Computed values

## GaInLa₂O₆ in #148
PBEsol results
cell volume per atom: 13 Å³ per atom

## TlLiNa₂I₄ in #65, (010) plane strained biaxially by -1%
r2SCAN results
minimum optical phonon frequency ω_min at the Γ point (imaginary modes negative): 34.10 1/cm
mean high-frequency relative permittivity: 3.932
mean long-wavelength refractive index: 1.983

## δ′-dititanium nitride, (100) plane strained biaxially by -3%
PBEsol results
minimum optical phonon frequency ω_min at the Γ point (imaginary modes negative): 227.3 1/cm

## GaCu₄Fe₃ in #123
PBEsol results
remark: without LO-TO splitting
highest Γ-point phonon frequency: 276 1/cm

## Ta₃N in #187
rMS-RPBEl results
cell volume per atom: 15 Å³ per atom

## HfMnBr₆ in #148
HSE06 results
net spin moment: 0.0 μB/atom

## Cu₄PtAg in #216
r2SCAN results
density ρ: 11.84 g/cm3
mean nearest-neighbour distance: 2.535 Å
unit cell dimension a: 6.786 Å
mean distance d_avg of the 16 nearest atoms from the Ag site: 2.845 Å

## Sc₂SbAsO₆ in #160
r2SCAN+D3(BJ) results
minimum optical phonon frequency ω_min at the Γ point (imaginary modes negative): 75.69 1/cm
mean high-frequency relative permittivity: 4.069
mean long-wavelength refractive index: 2.017
n_e − n_o: -0.118

## Ga2Al2P3As in P3m1
r2SCAN results
unit cell dimension a: 3.891 Å
c lattice constant: 12.82 Å
density ρ: 3.570 g/cm3
mean nearest-neighbour distance: 2.380 Å

## zinc-blende GaSb in F-43m, +1.2% shear strain between [001] and [110]
HISS results
calculated electronic band gap: 1.1 eV
measured: unstrained GaSb (zincblende, F-43m): band gap 0.67 eV (300 K)

## ordered InSe₀.₂₅S₀.₇₅ in #8
HSE06+D3(BJ) results
ΔE_f: -0.7 eV per atom

## antiperovskite Sr₃NSb in #221, (001) plane strained biaxially by -2%
AM05 results
cell volume per atom: 27 Å³ per atom

## ordered Mg₀.₅Zn₀.₅O in #65, (001) plane strained biaxially by -1.5%
PET-OMAD-S (machine-learned potential) results
ΔE vs. the undeformed cell: 2.069 meV per atom
avg. in-plane stress (+ = tension): -1.741 GPa

## ordered YAs₀.₂₅Sb₀.₇₅ in #65
r2SCAN results
DOS within ~0.4 eV of E_F: 0.122 states/eV per atom

## indium(III) arsenate in #88
SevenNet-l3i5 (machine-learned potential) results
polycrystalline shear modulus in the Voigt-Reuss-Hill approximation: 42.09 GPa
VRH-averaged elastic modulus E: 114.7 GPa
single-crystal elastic constant C11: 270.3 GPa
single-crystal elastic constant C12: 132.7 GPa
single-crystal elastic constant C13: 98.12 GPa
single-crystal elastic constant C33: 141.9 GPa

## Ni₃RuY₂ in #166
PET-OMat-S (machine-learned potential) results
polycrystalline shear modulus in the Voigt-Reuss-Hill approximation: 46.14 GPa
VRH-averaged elastic modulus E: 123.3 GPa
single-crystal elastic constant C11: 187.4 GPa
single-crystal elastic constant C12: 91.88 GPa
single-crystal elastic constant C13: 90.65 GPa
single-crystal elastic constant C33: 210.5 GPa

## ordered RhZn₀.₅Mg₀.₅ in #123
LDA results
ΔE_f: -0.4 eV per atom

## HgSr₂O₃ in #166
SCAN+rVV10 results
calculated electronic band gap: 2.8 eV

## Cr3Si-type PtTa₃
r2SCAN results
bulk modulus B: 240 GPa

## CsSbTe₂ in #166
HSE06 results
calculated electronic band gap: 1.1 eV

## ordered InAs₀.₂₅P₀.₇₅ in #221, ε_[110] = -2%, uniaxial
PET-OMat-S (machine-learned potential) results
cell volume per atom: 22 Å³ per atom

## WPbSrO₆ in #149
r2SCAN results
mean high-frequency relative permittivity: 4.653
mean long-wavelength refractive index: 2.157

## Zr2ZnIn in I4/mmm
HISS results
cell volume per atom: 20 Å³ per atom

## Ga₂AgNaTe₄ in #82, (001) plane strained biaxially by -0.75%
PET-OMat-S (machine-learned potential) results
cell volume per atom: 33 Å³ per atom

## B4 magnesia
r2SCAN results
minimum optical phonon frequency ω_min at the Γ point (imaginary modes negative): 197.3 1/cm
mean high-frequency relative permittivity: 2.820
mean long-wavelength refractive index: 1.679
n_e − n_o: 0.025
measured: MgO (Fm-3m): electronic permittivity 3.01 (295 K, from oscillator fit to reflectance, infrared reflectance), refractive index 1.73 (at 589 nm)

## Ti₃Si in #139
r2SCAN results
ΔE_f: -0.4 eV per atom

## Pt3Cd in Pm-3m, -0.8% biaxial strain in the (001) plane
LDA results
minimum optical phonon frequency ω_min at the Γ point (imaginary modes negative): 117.9 1/cm

## ZrGaTl2 in I4/mmm
r2SCAN-L results
cell volume per atom: 22 Å³ per atom

## Zr₄C₅ in #87
HSE06 results
calculated electronic band gap: 0.0 eV

## Pt₂AsTe in #187
MACE-MPA-0 (machine-learned potential) results
ΔE_f: -0.2 eV per atom

## ZrMgN₂ in #166
r2SCAN results
bulk modulus B: 191 GPa

## Sn₂RbCsO₃ in #166, (101̄0) plane strained biaxially by -0.8%
r2SCAN+D3(BJ) results
cell volume per atom: 24 Å³ per atom